DFT results

Within optB88-vdW//rev-vdW-DF2, the reaction CHCHC* → CHC* + CH* on Si/Ti-terminated C54-TiSi2(131) (axes a < b < c) (remark: the same calculation in rev-vdW-DF2 missed its lab check) is found to have an activation barrier relative to the adsorbed reactant of 1.19 eV. Within DD-r2SCAN, interstitial As in diamond cubic Si [Fd-3m] (in its lowest form at each charge) is found to have a relaxation volume (charge state -1, electron reservoir at the VBM) of 18.4 Å³, a relaxation volume at charge -1, Fermi level at the bottom of the conduction band of 21.1 Å³, a rate of change of the formation energy with equibiaxial tensile strain in (001), charge -1, Fermi level at the top of the valence band of -144 meV/%, a strain derivative of the defect formation energy for uniaxial stress along [110] (tensile strain positive), charge state -1, E_F at the VBM, minimum over defect orientations of -142 meV/% and a formation energy change per unit tensile strain under [110] uniaxial stress, highest value over orientations, q = -1, E_F at the valence band maximum of 8 meV/%. Mo self-diffusion along the Σ17 (530)[001] symmetric tilt grain boundary in bcc Mo was studied in DFT-PBEsol (remark: the same calculation in r2SCAN missed its lab check; may depend on the cell's width), where its Mo SIA migration energy along [3-50] equals 1.28 eV. Al-site Cu at the commensurate Al3Sc(111)/TiN(111) heterointerface, N-terminated on the TiN side (0.87 nm² of interface per solute atom, surface cell ratio 1:4, relative rotation 0°, residual TiN strain -3.4% / -3.4%) was studied in DFT (r2SCAN) (remark: this method missed its lab check; an idealized interface, with no sites tried inside the TiN; the conductor would break within itself first), where its effect of solute on work of separation, per solute atom, Rice-Wang (positive = cohesion-enhancing, negative = embrittling), Al3Sc-side fracture surface carrying the solute equals 0.40 eV and its ΔW_sep/A, solute on the Al3Sc fracture surface equals 0.07 J/m². wurtzite AlN with Zr on 6.25% of the cation sites and compensating vacancies on 2.08% of the cation sites ((0001) film at 0% biaxial strain, one quasi-random Al44Zr3N48 cell) was studied in DFT-PBEsol (remark: the same calculation in r2SCAN+rVV10 missed its lab check), where its kt2 (electromechanical coupling) equals 13.0 %. Within r2SCAN+rVV10//rev-vdW-DF2, Ru(CH3C(O)CHC(CH2)O)(acac)(CO)2 adsorbed on Ru(10-15) (acac: acetylacetonate) (remark: the same calculation in rev-vdW-DF2 missed its lab check) is found to have a formation energy relative to Ru(s), CH4(g), H2O(g) and H2(g) of 10.41 eV. a slab model of the tetragonal HfO2 (101) surface (P42/nmc, free-standing, 5 cation layers) (planes indexed using lattice constants 3.6, 3.6, 5.2 Å, after adsorption of 1 NH3 on each face of the 45 Å² cell) was studied in one-shot HSE06 on r2SCAN+rVV10 orbitals and geometries (remark: not checked against measurements; it may have no barrier to the lower form; sensitive to the arrangement of H; only metastable), where its ionisation potential shift relative to the clean slab (measured from the bulk valence band maximum, averaged over the two faces) equals -1.38 eV. An O atom (neighbours Zn at 1.98 Å (which has 4 O), In at 2.09 Å (4 O), In at 2.10 Å (5 O); 3.52 Å from the defect) at an O vacancy holding one H (charge 0; as H on metal; the missing O was bonded to 1 In, 1 Ga and 1 Zn; nearest metals Zn at 1.9 Å, In at 2.3 Å, Ga at 3.2 Å, In at 3.7 Å and In at 3.8 Å) in reduced-density amorphous InGaZnO4 (ρ = 5.24 g cm⁻³) was studied in LAK on r2SCAN geometries (remark: a learned potential made the glass; it may ionize in a larger cell; this form is never the stable one in HSE06), where its s-channel spin population in the atom's projector augmented-wave sphere equals 0.010 electrons and its p-orbital spin population in the atom's PAW sphere equals 0.017 electrons. Within CCSD(T)//ωB97X-D3(BJ), the gas-phase EI fragmentation pathway SnHI3 + e⁻ → SnHI2 + I⁺ + 2e⁻ (remark: not checked against measurements) is found to have a reaction threshold energy from thermochemistry at 0 K of 12.71 eV. Within PBE0-D3(BJ)/SMD//B3LYP-D4 with 12 explicit outer waters, the aqueous equilibrium [Nb(C6H6O7)(OH)3] ⇌ [Nb(C6H5O7)(OH)3]⁻ + H⁺ (ligand, in any protonation state: citrate) (remark: the same calculation in ωB97M-V/SMD missed its lab check; the method's mean absolute error on like measurements is 2.2 log units) is found to have a pK_a at 25 °C of -0.1. Within CCSD(T)//ωB97X-D3(BJ), dissociative electron attachment to gas-phase In(NH2) giving NH2⁻ and In (remark: not checked against measurements) is found to have a reaction threshold energy from thermochemistry at 0 K of 2.33 eV. Within rev-vdW-DF2, 3-hexyne adsorbed on bare θ-TaN(0001), ending in Ta (undissociated, 1.12 molecules/nm²) (remark: the same calculation in r2SCAN+rVV10 missed its lab check; the surface is metastable, as it has a lower form) is found to have an electronic adsorption energy ΔE_ads, exothermic negative of -5.33 eV.